We ran DFT-r2SCAN on SrPt4In6 (I-42m) and found that its EFG tensor eigenvalue V_zz for Pt is 11.1 ×10²¹ V/m² and its EFG asymmetry parameter η at the Pt site is 0.95.
We ran HSE06 with spin–orbit coupling on negative charge carriers (e⁻) in triclinic Ba3SrMo4O16 (P1) and found that its thermoelectric power (TEP) at 300 K with doping of 1e+21 per cubic centimetre is -79 μV/K.
We ran HSE06 with spin–orbit coupling on holes in the valence band of orthorhombic LiLa4CuO8 (Cmmm) and found that its thermoelectric power (TEP) at 300 K with doping of 1e+18 per cubic centimetre is 668 μV/K, its thermoelectric power (TEP) at 300 K with doping of 1e+19 per cubic centimetre is 470 μV/K, its thermoelectric power (TEP) at 300 K with doping of 1e+20 per cubic centimetre is 274 μV/K and its thermoelectric power (TEP) at 300 K with doping of 1e+21 per cubic centimetre is 101 μV/K.
We ran HSE06 with spin–orbit coupling on holes in the valence band of rhombohedral Ca2Pd3O8 (R-3m) (remark: The holes are so heavy that they may hop rather than move in bands, which the calculation assumes) and found that its thermoelectric power (TEP) at 300 K with doping of 1e+18 per cubic centimetre is 800 μV/K, its thermoelectric power (TEP) at 300 K with doping of 1e+19 per cubic centimetre is 602 μV/K, its thermoelectric power (TEP) at 300 K with doping of 1e+20 per cubic centimetre is 404 μV/K and its thermoelectric power (TEP) at 300 K with doping of 1e+21 per cubic centimetre is 211 μV/K.
When Mg2CdTeSe2 (Cmc21) is calculated with r2SCAN+rVV10 and r2SCAN, the hole polaron effective mass is 1.4 m_e.
We ran DFT-r2SCAN on tetragonal Zr4FeIr (I422) and found that its EFG tensor eigenvalue V_zz for Ir is -17.9 ×10²¹ V/m², its EFG asymmetry parameter η at the Ir site is 0.00, its unsigned quadrupole coupling constant (QCC) of Ir is 354 MHz and its highest Ir NQR frequency is 177 MHz.
When a niobium-on-zirconium substitution in orthorhombic SrZrF6 (Cmme) (in the growth that favours it most) is calculated with r2SCAN with HSE06 band edges, the ΔH_f (E_F = E_VBM + E_g/2) is -1.00 eV.
When negative charge carriers (e⁻) in monoclinic LiP (P2_1/c) is calculated with HSE06 with spin–orbit coupling, the peak τ-scaled power factor σS²/τ at 300 K is 7.8 ×10¹⁰ W/(m K² s), the peak τ-scaled power factor σS²/τ at 600 K is 24 ×10¹⁰ W/(m K² s) and the peak τ-scaled power factor σS²/τ at 900 K is 41 ×10¹⁰ W/(m K² s).
We ran r2SCAN+rVV10 on trigonal KLiRuCl6 (P-31c) and found that its mean K Bader volume is 21.7 Å³, its mean Li Bader volume is 3.5 Å³, its mean Ru Bader volume is 12.5 Å³ and its mean Cl Bader volume is 31.3 Å³.
When tetragonal SrCoZnGe2 (I-4m2) is calculated with DFT-r2SCAN, the EFG tensor eigenvalue V_zz for Ge is 8.19 ×10²¹ V/m², the EFG asymmetry parameter η at the Ge site is 0.75, the unsigned quadrupole coupling constant (QCC) of Ge is 38.8 MHz and the highest Ge NQR frequency is 6.17 MHz.
When monoclinic Hg2CdBr6 (C2/m) is calculated with r2SCAN+rVV10, the EFG tensor eigenvalue V_zz for Hg is -38.1 ×10²¹ V/m², the EFG asymmetry parameter η at the Hg site is 0.13, the unsigned quadrupole coupling constant (QCC) of Hg is 357 MHz and the highest Hg NQR frequency is 179 MHz.
We ran DFT-HSE06 on an antimony-on-gallium substitution in zinc blende GaAs and found that its (+2/+1) thermodynamic transition level above the valence band edge is 0.76 eV, its (+2/+1) thermodynamic transition level below the conduction band edge is 0.59 eV, its (+1/0) thermodynamic transition level above the valence band edge is 1.10 eV and its (+1/0) thermodynamic transition level below the conduction band edge is 0.26 eV.
We ran DFT-r2SCAN on Co3Ir (I4/mmm) and found that its EFG tensor eigenvalue V_zz for Ir is 2.27 ×10²¹ V/m², its EFG asymmetry parameter η at the Ir site is 0.00, its unsigned quadrupole coupling constant (QCC) of Ir is 44.7 MHz and its highest Ir NQR frequency is 22.4 MHz.
We ran DFT-r2SCAN on AuSn/AlAs(001) and found that its interface energy E_int is 0.71 J m⁻².
We ran r2SCAN with spin–orbit coupling on monoclinic Sb2Te3 (C2/m) (remark: The undoped crystal's own electrons and holes change the coefficient by 10 μV/K or more up to 10¹⁹ per cm³ at 600 K and up to 10²⁰ at 900 K, and the second set's often at heavier doping and lower temperature too. Those values, of which some even have their sign reversed, hang on the gap, and on giving electrons and holes the same relaxation time. r2SCAN usually makes a gap too narrow. HSE06 gives these bands a gap of 0.38 eV) and found that its intrinsic thermopower along the third most conductive direction at 900 K is -11 μV/K.
We ran r2SCAN+U+rVV10 on monoclinic NaMnIBr2 (P2_1/m) and found that its net magnetic moment μ is 0.00 μ_B/atom.
When Ca2CuIrN2 (Pmmm) is calculated with DFT-r2SCAN, the daylight transmittance of a 10 nm film is 53 %.
When a magnesium-on-gallium substitution in tetragonal AgZn2GaO4 (I-42m) (in equilibrium with the phases into which the crystal would decompose) is calculated with r2SCAN with HSE06 band edges (remark: further charges may be stable), the formation energy (charge 0, Fermi level at VBM) is 1.23 eV.
When a tin-on-bismuth substitution in alpha-Bi2O3 (P2_1/c) (site 4e at 0.02 0.18 0.36, in the growth that favours it most) is calculated with r2SCAN with HSE06 band edges, the ΔH_f (E_F = E_VBM + E_g/2) is 0.98 eV.
When hexagonal HfAu2Zn3 (P6/mmm) is calculated with DFT-r2SCAN, the EFG tensor eigenvalue V_zz for Hf is 22.5 ×10²¹ V/m², the unsigned quadrupole coupling constant (QCC) of Hf is 1835 MHz, the highest Hf NQR frequency is 393 MHz, the EFG tensor eigenvalue V_zz for Au is -9.64 ×10²¹ V/m² and the EFG asymmetry parameter η at the Au site is 0.00.
We ran DFT-r2SCAN on tetragonal HfIrPt2 (P4/mmm) and found that its unsigned quadrupole coupling constant (QCC) of Ir is 104 MHz, its highest Ir NQR frequency is 51.9 MHz, its EFG tensor eigenvalue V_zz for Pt is 5.20 ×10²¹ V/m² and its EFG asymmetry parameter η at the Pt site is 0.56.
We ran DFT-r2SCAN on orthorhombic CaAuZn2Al (Imm2) and found that its unsigned quadrupole coupling constant (QCC) of Au is 136 MHz and its highest Au NQR frequency is 69.6 MHz.
When tetragonal FeRuO4 (I4_1md) is calculated with r2SCAN with spin–orbit coupling, the local orbital moment on Fe for spin quantisation along the c axis is 0.018 Bohr magnetons, the local orbital moment on Ru for spin quantisation along the c axis is -0.015 Bohr magnetons, the orbital moment per Fe atom (M ∥ a) is 0.017 Bohr magnetons and the orbital moment per Ru atom (M ∥ a) is -0.010 Bohr magnetons.
We ran DFT-r2SCAN on the 197Au Mössbauer spectrum of Nb2NiAu (P4/mmm) and found that its Mössbauer quadrupole splitting of gold is -1.55 mm/s, its EFG tensor eigenvalue V_zz for Au is -14.6 ×10²¹ V/m² and its EFG asymmetry parameter η at the Au site is 0.00.